Computed values

Task: estimate the PBEsol result for interstitial oxygen impurity at an asymmetric coincidence boundary (Σ33, 33.6°) with (-2 -13 5)/(-3 -3 2) planes in bcc molybdenum (site 57 of 90, sorted from most to least stable with an ML potential, 0.72 solute atoms nm⁻²) (remark: not checked against measurements).
Answer: E<sub>seg</sub> relative to the most stable site in bulk Mo (negative if bound) -0.86 eV